DFT results

Zr2AgH2 in I4/mmm
functional: isotropic Eliashberg theory in PBEsol
isotropic Migdal–Eliashberg critical temperature: 2.9 K

CaBeSi in P-6m2
functional: isotropic Eliashberg theory in PBEsol
isotropic Migdal–Eliashberg critical temperature: 0.3 K

fluorite-type NbH2 in Fm-3m
functional: isotropic Eliashberg theory in r2SCAN
isotropic Migdal–Eliashberg critical temperature: 1.0 K

TaH2 in Fm-3m
functional: isotropic Eliashberg theory in r2SCAN
isotropic Migdal–Eliashberg critical temperature: 7.1 K